## triclinic AgTiTaO₅ [P1̄, #2], (001)-oriented surface
r2SCAN results
surface energy: 0.64 J/m2